Relaxed structures from a DFT study of In on Al's site near the interface of amorphous Al2O3 on amorphous In3GaZn2O8

They can include metastable forms and reference structures, such as a clean host or a free molecule. Learned potentials proposed many of the starting structures, and made any amorphous part.

A periodic cell (Al51Ga10In31O158Zn20), relaxed in HSE06:
270
Lattice="11 0 0 0 11 0 0 0 26.1985" pbc="T T T"
O 0.368 10.105 0.184
In 8.311 3.499 0.302
O 7.515 9.439 0.255
In 2.569 3.763 0.623
O 5.561 7.13 0.613
Zn 6.878 0.193 0.818
Zn 3.566 0.368 0.763
O 9.263 5.165 1.004
O 5.966 3.176 1.144
Ga 5.748 5.246 1.051
In 3.488 7.454 1.079
O 1.337 7.733 1.143
In 9.367 9.113 1.111
O 3.871 5.211 1.416
In 0.113 6.032 1.404
Zn 0.053 2.453 1.562
O 9.181 2.269 1.696
O 3.28 9.693 1.727
O 3.307 2.055 1.915
Zn 1.339 9.727 1.929
O 1.05 3.992 2.262
O 9.441 7.491 2.423
O 5.852 0.125 2.465
O 0.866 0.825 2.554
O 8.854 10.521 2.588
Zn 8.469 5.709 2.69
In 5.35 2.134 2.795
O 6.53 5.646 2.768
O 3.938 7.283 3.133
Zn 4.139 5.189 3.409
Ga 10.342 0.119 3.481
Ga 2.352 1.549 3.456
Zn 8.876 2.725 3.52
In 4.291 9.47 3.547
O 0.586 6.519 3.6
O 0.249 9.462 3.613
O 7.162 1.974 3.958
O 9.446 4.506 4.019
Ga 10.206 7.735 4.114
O 4.728 3.522 4.212
O 6.152 8.943 4.205
In 7.276 10.707 4.174
O 3.549 0.377 4.284
In 0.658 4.454 4.298
Zn 2.339 7.12 4.274
O 10.018 1.484 4.614
In 6.451 6.915 4.58
O 2.681 5.288 4.829
O 1.782 2.594 4.861
O 8.552 7.15 5.028
O 2.977 8.722 5.205
Zn 1.206 9.491 5.345
In 6.344 2.904 5.629
O 8.821 10.175 5.625
O 6.868 5.007 5.693
O 10.863 8.109 5.876
Zn 4.359 0.522 6.04
O 6.39 0.516 6.021
In 8.975 5.014 6.046
In 3.164 3.858 6.155
O 0.119 4.864 6.282
O 5.207 6.975 6.284
In 9.129 1.054 6.49
Zn 1.19 1.58 6.474
O 4.561 2.398 6.627
O 8.136 2.974 6.788
O 1.234 10.659 6.832
In 8.906 8.422 6.861
Zn 0.403 6.588 7.048
In 3.915 8.296 7.103
Zn 5.87 5.489 7.316
O 10.626 1.984 7.457
O 9.368 6.426 7.638
O 4.342 10.331 7.623
O 2.152 2.828 7.705
O 1.831 7.778 7.826
O 7.195 8.784 8.002
In 6.465 10.796 8.035
O 4.2 4.72 8.098
Ga 0.955 9.47 8.171
O 8.376 0.61 8.454
In 4.015 2.564 8.7
O 10.22 9.103 8.71
In 7.793 2.826 8.883
O 6.858 4.851 8.94
O 5.966 1.74 8.966
In 0.374 2.991 9.024
O 4.37 8.072 9.217
Zn 8.674 5.634 9.257
O 9.512 3.896 9.749
Zn 2.31 7.565 9.781
O 1.842 9.685 9.792
In 6.544 8.171 9.876
In 3.975 10.147 9.858
O 3.27 1.119 10.035
In 4.865 5.223 10.049
O 6.084 10.193 10.233
In 9.209 0.219 10.289
Ga 10.152 8.097 10.294
O 10.876 1.373 10.36
O 1.789 3.66 10.355
O 8.504 7.231 10.411
O 0.534 6.928 10.53
Zn 1.49 0.433 10.643
O 4.609 3.293 10.726
O 7.989 1.856 10.937
Zn 5.986 1.767 10.975
O 3.21 6.325 11.025
O 5.979 6.56 11.155
Ga 2.988 2.704 11.549
O 9.767 9.577 11.457
In 1.454 5.277 11.627
In 9.33 3.159 11.909
O 3.715 9.523 11.989
Zn 7.839 6.476 12.164
O 2.075 1.254 12.339
In 4.414 7.468 12.35
O 10.868 4.396 12.623
O 7.937 4.605 12.613
O 5.303 1.241 12.685
O 2.813 4.076 12.787
O 6.128 8.528 12.806
Zn 5.52 10.35 12.763
O 10 1.524 13.26
Ga 9.856 9.052 13.257
O 0.59 8.433 13.384
O 8.647 7.676 13.488
Ga 0.809 1.393 13.623
In 2.447 9.536 13.599
O 3.227 7.528 14.039
Ga 5.855 2.048 14.222
O 5.601 3.894 14.194
Al 7.426 4.234 14.256
Al 0.107 4.237 14.358
Zn 3.713 4.431 14.382
O 7.662 2.46 14.478
In 7.102 8.565 14.632
O 1.252 10.896 14.587
O 6.347 10.527 14.658
O 0.895 2.751 14.814
O 9.419 9.993 14.818
O 1.379 5.322 14.86
In 0.886 7.273 15.025
O 9.518 4.526 15.059
In 9.11 1.151 15.214
O 7.262 5.663 15.375
O 3.031 9.386 15.688
O 5.215 1.591 15.938
O 4.02 5.774 15.865
Al 3.681 7.657 15.923
O 5.594 7.676 15.917
Al 8.951 5.907 15.999
O 10.023 7.319 15.961
Al 6.132 0.09 16.294
O 2.964 3.493 16.293
Al 1.787 10.496 16.288
Al 5.728 5.832 16.391
Al 9.647 9.033 16.352
Al 1.185 2.592 16.597
Al 2.259 5.181 16.583
O 7.944 8.64 16.645
O 10.325 2.019 16.744
O 2.049 7.041 16.663
O 7.804 0.442 16.79
O 2.034 1.097 16.902
O 0.244 9.698 16.941
Al 4.486 2.873 16.978
O 0.545 4.237 17.153
O 5.696 4.176 17.235
O 5.446 9.894 17.385
Al 9.75 3.546 17.478
Al 6.424 8.284 17.51
O 8.854 5.123 17.575
O 7.994 2.871 17.885
O 6.607 6.414 17.945
O 4.025 7.78 17.919
Al 7.225 4.445 18.131
O 2.552 10.214 18.221
Al 7.89 1.212 18.372
O 2.527 5.236 18.386
Al 4.082 9.441 18.392
O 4.169 2.002 18.458
Al 2.504 1.096 18.731
Al 2.663 6.95 18.748
Al 0.797 9.592 18.688
O 1.379 2.527 18.799
Al 1.099 4.357 19.064
O 6.446 0.594 19.204
O 1.3 7.986 19.179
O 10.133 3.457 19.273
O 6.762 8.553 19.258
O 10.117 9.079 19.283
O 9.298 0.855 19.389
O 0.013 5.721 19.499
O 0.761 0.182 19.581
Al 10.851 1.83 19.57
Al 7.182 6.822 19.677
O 7.446 4.758 19.884
Al 10.647 7.421 19.917
Al 5.035 1.541 19.961
Al 9.397 5.036 19.997
O 8.893 6.809 20.025
O 4.501 9.412 20.164
Al 6.35 9.999 20.325
Al 9.453 10.332 20.287
O 3.326 0.874 20.409
O 3.401 6.794 20.425
O 1.847 4.273 20.847
O 5.859 2.862 20.937
O 5.902 6.421 20.866
O 7.947 10.193 21.098
Al 4.764 7.779 21.225
O 0.427 1.893 21.294
Al 6.079 4.674 21.301
O 5.537 0.394 21.426
Al 0.923 0.182 21.488
Al 2.921 5.515 21.526
Al 3.758 10.489 21.51
O 0.1 7.443 21.634
O 2.053 9.827 21.574
O 9.735 4.677 21.712
O 10.384 10.397 21.759
O 6.112 8.798 21.955
Al 1.383 3.098 22.066
O 4.327 4.601 22.172
Al 6.409 1.744 22.26
Al 1.67 8.14 22.37
Al 0.106 5.767 22.54
O 3.6 8.239 22.556
O 8.1 2.175 22.695
O 1.89 6.303 22.718
Al 7.523 9.507 22.66
O 7.13 4.796 22.819
Al 8.705 3.914 22.921
O 2.767 2.413 22.983
O 0.663 4.063 23.29
O 3.937 10.899 23.322
Al 10.426 9.956 23.444
O 0.992 0.418 23.452
Al 4.112 3.44 23.504
O 8.953 8.859 23.472
O 7.015 10.985 23.639
O 5.55 2.397 23.68
Al 2.623 0.887 23.887
O 10.062 5.966 23.941
O 0.725 8.784 23.864
O 4.988 6.39 24.109
Al 8.341 1.228 24.222
Al 6.538 5.719 24.236
Al 4.105 7.85 24.184
Al 5.362 10.745 24.363
Al 9.265 7.378 24.464
O 9.779 0.27 24.555
O 9.286 3.488 24.556
O 7.551 7.072 24.827
O 5.347 9.041 24.802
Al 0.002 3.992 24.901
Al 0.479 0.66 25.331
O 3.992 3.4 25.286
O 2.795 8.029 25.336
O 2.305 0.735 25.567
O 7.426 1.754 25.643
Al 5.66 2.582 25.593
O 6.585 4.575 25.584
Al 0.995 8.431 25.63
O 5.157 0.738 25.823
O 0.343 2.392 25.795
Al 6.521 8.163 25.804
O 10.217 7.848 25.86
O 1.036 4.968 25.969

A periodic cell (Al51Ga10In31O158Zn20), relaxed in HSE06:
270
Lattice="11 0 0 0 11 0 0 0 26.1985" pbc="T T T"
O 7.534 9.469 0.236
O 0.318 10.062 0.2
In 8.249 3.534 0.368
In 2.576 3.751 0.645
O 5.535 7.191 0.617
Zn 6.918 0.229 0.781
Zn 3.59 0.335 0.755
O 9.243 5.171 1.025
Ga 5.738 5.304 1.03
O 5.985 3.205 1.126
In 3.465 7.47 1.084
O 1.31 7.718 1.132
In 9.382 9.094 1.051
O 3.864 5.225 1.408
In 0.096 6.019 1.394
Zn 0.054 2.416 1.601
O 9.181 2.264 1.691
O 3.264 9.673 1.743
O 3.297 2.028 1.918
Zn 1.325 9.707 1.944
O 1.054 3.967 2.271
O 5.859 0.131 2.421
O 9.463 7.499 2.387
O 0.863 0.79 2.564
O 8.861 10.492 2.568
O 6.529 5.663 2.74
Zn 8.47 5.731 2.717
In 5.357 2.131 2.751
O 3.904 7.264 3.149
Zn 4.101 5.162 3.405
Ga 10.329 0.081 3.488
Ga 2.344 1.528 3.473
Zn 8.87 2.711 3.517
O 0.563 6.496 3.601
O 0.257 9.439 3.647
In 4.243 9.432 3.579
O 7.156 1.962 3.938
O 9.437 4.489 4.02
Ga 10.205 7.737 4.092
In 7.253 10.696 4.126
O 4.715 3.497 4.172
O 6.121 8.933 4.195
O 3.501 0.322 4.299
In 0.637 4.43 4.307
Zn 2.303 7.09 4.286
In 6.409 6.896 4.544
O 10.029 1.475 4.596
O 2.654 5.252 4.829
O 1.761 2.56 4.891
O 8.527 7.134 4.967
O 2.909 8.682 5.241
Zn 1.159 9.484 5.425
In 6.297 2.89 5.591
O 8.809 10.171 5.576
O 6.852 4.994 5.655
O 10.808 8.093 5.894
Zn 4.347 0.477 6.032
O 6.359 0.487 5.986
In 8.95 4.984 6.048
In 3.11 3.85 6.198
O 5.153 6.922 6.229
O 0.091 4.874 6.283
In 9.135 1.056 6.453
Zn 1.142 1.573 6.533
O 4.514 2.364 6.595
O 8.091 2.957 6.732
In 8.843 8.389 6.774
O 1.102 10.643 6.925
Zn 0.343 6.58 7.086
In 3.861 8.208 7.103
Zn 5.859 5.472 7.285
O 10.563 2.096 7.446
O 9.307 6.432 7.641
O 4.356 10.235 7.585
O 2.121 2.803 7.76
O 1.737 7.76 7.899
O 4.166 4.681 8.034
O 7.194 8.728 7.961
In 6.459 10.738 7.987
Ga 0.88 9.46 8.29
O 8.353 0.577 8.365
In 4.014 2.49 8.676
In 7.76 2.805 8.81
O 5.965 1.694 8.942
O 6.823 4.857 8.903
O 10.157 9.184 8.949
In 0.36 3 9.082
O 4.42 7.925 9.152
Zn 8.621 5.669 9.286
O 9.433 3.901 9.703
In 6.571 8.026 9.817
In 3.992 10.001 9.802
O 3.349 0.961 9.896
Zn 2.159 7.526 9.872
O 1.854 9.604 9.869
In 4.699 5.269 9.979
In 9.291 0.112 10.128
O 10.953 1.259 10.24
O 6.121 10.045 10.213
O 1.733 3.815 10.402
Ga 10.072 8.125 10.544
Zn 1.614 0.463 10.62
O 8.458 7.181 10.579
O 4.55 3.293 10.677
O 0.412 6.912 10.661
O 7.989 1.755 10.841
Zn 5.932 1.764 10.939
O 3.133 6.337 11.043
O 5.927 6.465 11.135
Ga 2.948 2.917 11.579
O 9.636 9.635 11.612
In 9.068 3.209 11.763
In 1.34 5.342 11.835
O 3.881 9.428 11.941
O 2.187 1.384 12.262
Zn 5.813 10.157 12.323
Zn 7.731 6.53 12.434
In 4.499 7.391 12.354
O 5.503 0.988 12.597
O 10.832 3.611 12.56
O 7.826 4.565 12.701
O 6.392 8.393 12.805
O 2.854 4.191 12.877
Ga 10.312 9.995 13.334
O 10.293 0.859 13.45
O 0.721 8.823 13.408
Ga 1.026 1.527 13.644
In 2.724 9.587 13.65
O 0.639 5.728 13.755
O 3.367 7.551 14.01
O 5.558 3.441 14.155
Al 10.955 4.198 14.211
O 8.489 7.042 14.166
Ga 6.013 1.579 14.256
Al 7.244 3.998 14.274
O 7.805 2.274 14.374
Zn 3.835 4.203 14.465
O 1.674 0.081 14.6
In 7.247 8.637 14.7
O 0.999 2.912 14.81
O 6.425 10.602 14.768
In 0.725 7.374 14.882
O 9.353 9.878 14.923
O 9.594 4.418 15.28
In 9.201 1.088 15.374
O 7.131 5.286 15.493
Al 8.847 6.032 15.736
O 4.071 5.699 15.847
O 3.11 9.333 15.759
Al 3.692 7.589 15.87
O 5.637 7.633 15.951
O 5.327 1.516 16.075
O 10.121 7.308 16.15
O 3.063 3.482 16.322
O 2.027 6.85 16.317
Al 1.932 10.537 16.313
Al 6.233 0.045 16.472
Al 5.723 5.799 16.466
Al 9.7 8.981 16.49
Al 1.262 2.651 16.605
O 10.436 2.109 16.739
Al 2.446 5.165 16.743
O 7.979 8.653 16.755
O 7.915 0.412 16.912
O 2.081 1.147 16.946
O 0.324 9.772 16.897
Al 4.575 2.817 17.038
O 0.734 4.359 17.043
Al 9.794 3.76 17.206
O 5.652 4.176 17.39
O 8.855 5.282 17.514
Al 6.464 8.241 17.544
O 5.477 9.822 17.452
O 8.053 2.945 17.753
O 3.902 7.73 17.913
O 6.581 6.422 17.989
Al 7.288 4.508 18.071
O 2.599 10.255 18.228
Al 7.923 1.343 18.402
Al 4.074 9.387 18.387
O 4.167 2.009 18.524
O 2.589 5.296 18.496
Al 0.838 9.661 18.647
Al 2.519 1.143 18.767
O 1.433 2.618 18.792
Al 2.684 6.973 18.946
O 10.208 3.576 19.094
Al 1.084 4.416 19.06
O 6.46 0.668 19.167
O 1.318 8.047 19.151
O 10.13 9.158 19.205
O 6.753 8.538 19.302
O 9.32 0.97 19.413
O 0.055 5.816 19.444
O 0.787 0.26 19.52
Al 10.864 1.935 19.492
Al 7.195 6.814 19.708
O 7.485 4.788 19.858
Al 9.427 5.092 19.875
Al 10.643 7.489 19.877
Al 5.049 1.576 20.009
O 8.914 6.862 20.017
O 4.499 9.409 20.166
Al 9.462 10.406 20.239
Al 6.352 10.028 20.293
O 3.294 0.913 20.473
O 3.401 6.834 20.56
O 1.807 4.356 20.905
O 5.911 6.425 20.9
O 5.891 2.875 20.985
O 7.955 10.242 21.049
O 0.425 1.946 21.242
Al 6.127 4.673 21.308
Al 4.81 7.808 21.293
Al 0.947 0.237 21.418
O 5.553 0.408 21.392
O 2.038 9.848 21.543
Al 3.756 10.495 21.505
O 9.812 4.674 21.578
Al 2.916 5.535 21.637
O 0.118 7.485 21.599
O 10.404 10.443 21.703
O 6.136 8.842 21.986
Al 1.341 3.135 22.076
O 4.328 4.612 22.221
Al 6.492 1.724 22.306
Al 1.665 8.184 22.368
Al 0.071 5.792 22.464
O 3.596 8.316 22.581
Al 7.536 9.618 22.64
O 8.15 2.326 22.686
O 7.158 4.876 22.828
O 1.842 6.341 22.787
O 2.718 2.453 23.024
Al 8.816 4.151 22.953
O 0.586 4.074 23.315
O 3.948 10.947 23.298
O 0.981 0.445 23.419
O 8.956 8.938 23.449
Al 10.434 10.033 23.397
Al 4.112 3.424 23.511
O 7.008 0.115 23.56
O 5.553 2.403 23.69
O 9.764 5.917 23.71
O 0.711 8.832 23.849
Al 2.611 0.886 23.87
O 4.971 6.471 24.104
Al 8.522 1.531 24.244
Al 6.516 5.786 24.221
Al 4.099 7.934 24.205
Al 5.386 10.824 24.328
Al 9.21 7.409 24.378
O 9.803 0.339 24.549
O 9.32 3.388 24.593
O 7.516 7.144 24.818
O 5.335 9.127 24.817
Al 0.058 3.834 24.949
Al 0.499 0.599 25.341
O 3.987 3.397 25.3
O 2.775 8.057 25.345
O 2.316 0.61 25.544
O 7.437 1.804 25.637
Al 5.661 2.586 25.581
O 6.579 4.652 25.583
Al 0.975 8.413 25.604
O 5.168 0.768 25.825
O 0.427 2.317 25.843
O 10.222 7.77 25.772
Al 6.499 8.222 25.8
O 1.003 4.922 25.97

A periodic cell (Al51Ga10In31O158Zn20, charge +2), relaxed in HSE06:
270
Lattice="11 0 0 0 11 0 0 0 26.1985" pbc="T T T"
O 7.542 9.478 0.236
O 0.326 10.062 0.202
In 8.243 3.539 0.385
In 2.572 3.74 0.647
O 5.526 7.177 0.593
Zn 6.944 0.243 0.785
Zn 3.614 0.326 0.761
O 9.243 5.175 1.015
Ga 5.729 5.295 1.027
In 9.396 9.116 1.036
O 5.994 3.208 1.132
In 3.468 7.461 1.092
O 1.324 7.724 1.144
O 3.858 5.217 1.41
In 0.091 6.035 1.381
Zn 0.054 2.418 1.605
O 9.184 2.253 1.682
O 3.27 9.664 1.741
O 3.3 2.021 1.917
Zn 1.332 9.717 1.944
O 1.063 3.951 2.281
O 5.85 0.133 2.411
O 9.464 7.509 2.355
O 8.85 10.51 2.549
O 0.856 0.786 2.559
In 5.346 2.134 2.745
O 6.525 5.656 2.727
Zn 8.461 5.753 2.697
O 3.931 7.248 3.161
Zn 4.064 5.139 3.397
Ga 10.313 0.095 3.479
Ga 2.333 1.526 3.461
Zn 8.861 2.718 3.499
O 0.553 6.491 3.589
O 0.239 9.446 3.63
In 4.238 9.435 3.571
O 7.149 1.972 3.926
O 9.426 4.495 3.996
Ga 10.205 7.743 4.05
In 7.237 10.701 4.087
O 4.677 3.481 4.187
O 6.107 8.941 4.21
O 3.479 0.312 4.295
In 0.615 4.426 4.3
Zn 2.296 7.08 4.254
In 6.351 6.89 4.501
O 10.032 1.494 4.592
O 2.624 5.248 4.83
O 1.746 2.548 4.89
O 8.498 7.12 4.907
O 2.882 8.673 5.218
Zn 1.138 9.488 5.395
O 8.797 10.194 5.526
In 6.28 2.882 5.578
O 6.817 4.987 5.635
O 10.781 8.098 5.863
Zn 4.321 0.468 6.017
O 6.341 0.505 5.961
In 8.914 5.009 5.997
In 3.104 3.809 6.149
O 5.136 6.921 6.223
O 0.048 4.848 6.292
In 9.087 1.075 6.418
Zn 1.118 1.55 6.5
O 4.504 2.342 6.608
O 8.077 2.974 6.736
In 8.793 8.393 6.658
O 1.163 10.627 6.91
Zn 0.309 6.58 7.039
In 3.814 8.198 7.058
Zn 5.828 5.458 7.257
O 10.555 1.959 7.495
O 9.271 6.473 7.589
O 4.341 10.218 7.586
O 2.095 2.793 7.749
O 1.682 7.761 7.9
O 7.162 8.755 7.851
In 6.43 10.754 7.941
O 4.131 4.659 8.002
O 8.299 0.597 8.342
Ga 0.867 9.476 8.273
In 3.978 2.469 8.668
In 7.702 2.819 8.795
O 6.787 4.892 8.903
O 5.923 1.681 8.966
In 0.351 3.014 9.023
O 10.143 9.258 8.962
O 4.373 7.868 9.103
Zn 8.614 5.671 9.197
In 6.49 7.96 9.614
O 9.437 3.929 9.651
In 3.971 9.977 9.776
O 3.344 0.937 9.911
In 4.551 5.293 9.917
Zn 2.027 7.539 9.861
O 1.837 9.614 9.878
In 9.3 0.14 10.056
O 6.104 9.947 10.193
O 10.917 1.336 10.329
O 1.686 3.836 10.401
O 8.362 7.203 10.487
Ga 9.98 8.16 10.5
Zn 1.593 0.507 10.604
O 4.503 3.317 10.685
O 0.293 6.922 10.667
O 7.964 1.798 10.814
Zn 5.88 1.756 10.945
O 3.014 6.36 11.029
O 5.777 6.494 11.091
Ga 2.908 2.979 11.594
O 9.565 9.657 11.596
In 9.132 3.209 11.661
In 1.229 5.343 11.807
O 3.979 9.398 11.976
Zn 7.467 6.48 12.151
Zn 5.954 10.019 12.213
O 2.197 1.419 12.274
In 4.374 7.347 12.351
O 5.607 0.86 12.58
O 10.822 3.582 12.601
O 7.888 4.652 12.633
O 2.803 4.267 12.895
O 6.565 8.214 12.909
O 0.795 8.952 13.339
Ga 10.306 10.021 13.27
O 10.322 0.862 13.531
In 2.815 9.726 13.646
Ga 1.051 1.561 13.67
O 0.472 5.784 13.708
O 3.284 7.569 14.034
O 5.526 3.401 14.057
Al 7.195 3.949 14.079
Ga 6.007 1.514 14.244
Al 10.95 4.202 14.233
O 7.797 2.288 14.328
Zn 3.814 4.196 14.472
O 1.768 0.162 14.639
In 0.987 7.436 14.716
O 1.021 2.949 14.839
In 7.183 8.696 14.811
O 9.275 9.784 14.809
O 6.367 10.613 14.847
O 7.909 6.458 14.929
O 6.936 5.42 15.162
In 9.203 1.128 15.365
O 9.625 4.38 15.368
O 3.122 9.346 15.754
O 4.065 5.736 15.861
O 10.235 7.401 15.904
Al 3.681 7.617 15.942
Al 9.256 5.981 16.04
O 5.637 7.669 16.008
O 5.341 1.558 16.078
O 3.085 3.518 16.325
O 2.007 6.857 16.338
Al 1.975 10.569 16.346
Al 9.759 9.027 16.408
Al 5.687 5.867 16.515
Al 6.222 0.101 16.558
Al 1.287 2.661 16.636
O 10.468 2.068 16.762
Al 2.435 5.181 16.772
O 8.059 8.652 16.778
O 7.945 0.432 16.894
O 0.329 9.82 16.886
O 2.142 1.179 16.975
Al 4.591 2.847 17.041
O 0.735 4.362 17.076
Al 9.813 3.657 17.314
O 5.75 4.196 17.264
O 5.505 9.813 17.485
O 8.899 5.252 17.587
Al 6.535 8.263 17.591
O 8.081 2.942 17.784
O 3.901 7.726 17.924
O 6.643 6.413 17.977
Al 7.298 4.495 18.138
O 2.619 10.249 18.213
Al 7.963 1.325 18.424
Al 4.093 9.382 18.422
O 4.205 2.082 18.545
O 2.614 5.301 18.516
Al 0.85 9.67 18.662
Al 2.554 1.161 18.795
O 1.452 2.628 18.811
Al 2.7 6.974 18.993
O 6.472 0.666 19.119
O 10.22 3.552 19.145
Al 1.125 4.416 19.119
O 1.335 8.049 19.15
O 10.159 9.153 19.229
O 6.797 8.522 19.328
O 9.352 0.952 19.426
O 0.068 5.812 19.439
O 0.826 0.265 19.538
Al 10.9 1.915 19.538
Al 7.225 6.805 19.761
O 7.511 4.79 19.884
Al 9.462 5.085 19.942
Al 10.674 7.49 19.909
Al 5.086 1.575 20.017
O 8.943 6.854 20.041
O 4.522 9.386 20.181
Al 6.366 9.998 20.339
Al 9.48 10.391 20.266
O 3.353 0.896 20.451
O 3.415 6.828 20.594
O 1.819 4.361 20.93
O 5.917 6.406 20.905
O 5.931 2.866 20.992
O 7.972 10.24 21.064
O 0.451 1.943 21.268
Al 4.827 7.789 21.343
O 5.593 0.399 21.379
Al 6.117 4.658 21.361
Al 0.958 0.231 21.467
O 2.056 9.848 21.541
Al 3.775 10.482 21.518
O 9.851 4.665 21.616
O 0.154 7.468 21.618
Al 2.934 5.533 21.68
O 10.418 10.433 21.725
O 6.168 8.829 21.983
Al 1.356 3.135 22.108
O 4.346 4.591 22.226
Al 6.525 1.707 22.329
Al 1.688 8.192 22.396
Al 0.104 5.791 22.52
O 3.613 8.345 22.595
O 8.177 2.331 22.701
Al 7.555 9.618 22.666
O 7.178 4.881 22.842
O 1.873 6.348 22.828
O 2.739 2.443 23.024
Al 8.832 4.155 22.982
O 0.62 4.085 23.345
O 3.976 10.958 23.294
O 1.006 0.445 23.421
Al 10.442 10.027 23.424
Al 4.128 3.41 23.526
O 8.97 8.931 23.469
O 7.014 0.115 23.558
O 5.572 2.402 23.693
O 9.772 5.909 23.733
Al 2.635 0.882 23.883
O 0.73 8.838 23.86
O 4.991 6.485 24.035
Al 6.525 5.792 24.231
Al 4.114 7.939 24.22
Al 8.566 1.561 24.267
Al 5.403 10.828 24.343
Al 9.217 7.401 24.402
O 9.827 0.346 24.561
O 9.343 3.382 24.61
O 7.525 7.142 24.837
O 5.351 9.129 24.821
Al 0.074 3.838 24.974
O 3.994 3.39 25.306
O 2.788 8.049 25.35
Al 0.522 0.599 25.356
O 2.335 0.592 25.55
O 7.451 1.81 25.639
Al 5.674 2.59 25.585
O 6.567 4.644 25.578
Al 0.994 8.413 25.614
O 5.182 0.775 25.832
O 10.245 7.766 25.778
Al 6.509 8.228 25.814
O 0.465 2.321 25.852
O 1.012 4.934 25.984
